Computed values

With r2SCAN meta-GGA, we obtain for a neutral F vacancy (1-fold site) in TlAlF4 in C2/c (24-atom cell) an avg. 1NN radial relaxation around the defect (+ outward, − inward) of 0.208 Å and a maximum host-atom displacement Δr_max of 0.608 Å. With GGA-PBEsol, we obtain for MgSc4PtCu2 in R-3m a cell volume per atom of 18.0 Å^3/atom. Calculations on cadmium-site aluminum (AlCd) in cubic perovskite cesium cadmium fluoride in Pm-3m (substitution level 1/7) with HSE06 hybrid DFT yield a calculated widest band gap in the vicinity of the Fermi level of 5.154 eV and a calculated occupied-unoccupied gap of 0.000 eV. With optB88-vdW, we obtain for As substituting for Te (next to 4 Pb and 2 Sn) in Pb3SnSe2Te2 in P1 (1 in 8) (remark: doubtful: it includes the strain energy of another functional's geometry) an energy of substitution of 1.19 eV.